| Formula | Space group | Case | Theory | Remark | Result |
|---|---|---|---|---|---|
| α-cristobalite SiO2(101) surface with 4.9 single silanol groups per nm² | - | band of the O-H stretch of hydrogen-bonded OH bonded to Si (one mode per cell) at the reacting site before the step Hf-O-H* + SiH3(NiPr2) → Hf-O-SiH3* + HNiPr2 (earlier: HfCl4 binds at O-H and loses Cl as HCl, then H2O replaces the grafted group's Cl with OH, releasing HCl (three times)), 1.6 nm² supercell | r2SCAN+rVV10 | such values missed their lab check in r2SCAN+rVV10; rough for a hydrogen-bonded group | fundamental frequency in the Morse oscillator model 3090 cm⁻¹ |
| Al(N(CH3)2)2(C5H7O2)* → Al(N(CH3)2)2* + C5H7O2* on CoAl(110) (Al/Co termination, C5H7O2 = acetylacetonate) | - | acac: acetylacetonate | optB88-vdW//rev-vdW-DF2 | this method puts whole depositions too far uphill | energy of reaction with all species adsorbed separately 0.51 eV |
| Co substituting for Si at the coincidence interface of Si-terminated CoSi2(111) with two sheets of graphene | - | 1 antisite per 1.10 nm² of interface, 3:7 coincidence of surface cells, twist angle 10.9°, in-plane strains of 0.1% and 0.1% in graphene | r2SCAN+rVV10 | not checked against measurements; an idealized interface, with no sites tried inside the graphene | ΔE_seg (free surface) for an antisite atom moving from a bulk CoSi2 substitutional site onto the CoSi2 fracture surface, negative if bound -0.95 eV |
| amorphous In-Ga-Zn oxide (In:Ga:Zn = 3:1:2) | - | Zn atom (neighbours O at 2.02, 2.06, 2.09, 2.17 and 2.19 Å; H at 1.92 Å; nearest metal Ga at 2.84 Å; 1.92 Å from the defect) at interstitial H (charge 0; as H on metal; nearest metals Zn at 1.9 Å, In at 2.0 Å, Ga at 2.6 Å, In at 2.9 Å and Zn at 3.0 Å) | LAK on r2SCAN geometries | a learned potential made the glass; the structure isn't a minimum in HSE06; the isotropic part lacks core polarization; this form is never the stable one in HSE06 | A_iso(⁶⁷Zn) -32.6 MHz; principal value of A(⁶⁷Zn) with the smallest magnitude -21.4 MHz; intermediate-magnitude ⁶⁷Zn A-tensor principal component -32.8 MHz; principal ⁶⁷Zn hyperfine coupling constant of largest magnitude -43.6 MHz |
| CH2C(CH2)NCCH2(a) → CH2C(CH2)N(a) + CH2C(a), θ-CuAl2(001), Al termination | - | - | RPBE//rev-vdW-DF2 | not checked against measurements; the surface itself rearranges | energy of reaction with all species adsorbed separately -0.63 eV |
| the gas-phase protolysis Rh(C2H4)2Cp + HCl → Rh(C2H4)2Cl + CpH | - | - | ωB97X-D3(BJ) | - | singlet TS entropy relative to isolated reactants (T = 298 K, p = 1 bar) -148.1 J/(mol K); zero-point energy of the singlet transition state relative to the separated reactants 1.6 kJ mol⁻¹ |
| electron-attachment-induced fragmentation of vapor-phase SeO2Br into SeO2⁻ and neutral Br | - | - | ωB97M-V//ωB97X-D3(BJ) | not checked against measurements | Eth (thermochemical, 0 K) -1.87 eV |
| SrPtIn | Pnma | r²SCAN geometry, b < a < c setting | r2SCAN + SOC | - | (ρ₀λ)_a, constant mean free path 26.4 ×10⁻¹⁶ Ω m²; ρ₀λ product along b (constant mean free path approximation) 12.6 ×10⁻¹⁶ Ω m²; c-axis ρ₀λ figure of merit in the constant-mean-free-path approximation 35.1 ×10⁻¹⁶ Ω m²; resistivity scaling figure of merit ρλ (constant-λ approximation, from orientation-averaged σ) 20.6 ×10⁻¹⁶ Ω m² |